crystal & space group & case & theory & remark & enthalpy of formation [eV per atom] \\
\hline
HfLa$_{2}$Pt$_{4}$Ti$_{2}$Zr & C222 & - & r²SCAN & - & -0.96 \\
S$_{2}$Te$_{4}$V$_{3}$ & P3m1 & spins ferromagnetic & r2SCAN+rVV10 & doubtful: it includes the strain energy of another functional's geometry & -0.55 \\
PdTlY & P$\bar{6}$2m & - & PBEsol & - & -0.71 \\
Cu$_{2}$GeNdP & I4mm & - & PET-OMat-S (machine-learned potential) & - & -0.60 \\
GaMn$_{2}$NRu & P4/mmm & - & LDA & doubtful: it includes the strain energy of another functional's geometry & -0.17 \\
Al$_{2}$AsIn$_{2}$P$_{5}$ & I$\bar{4}$m2 & - & r²SCAN & - & -0.30 \\
Ni2Cu & P2/m & - & PBEsol & - & 0.03 \\
HInO$_{3}$S & P$\bar{1}$ & - & PBEsol & - & -0.99 \\
C$_{4}$H$_{12}$CuN$_{2}$O$_{6}$ & C2/c & - & HSE06+D3(BJ) & - & -0.68 \\
MoS$_{6}$SnTi & R3 & - & BEEF-vdW & - & -0.72 \\
CaO$_{8}$V$_{3}$ & C2/m & - & MS0 & doubtful: it includes the strain energy of another functional's geometry & -2.71 \\
Mg$_{2}$S$_{4}$Sn & I$\bar{4}$2m & - & BLYP+D3(BJ) & - & -1.24 \\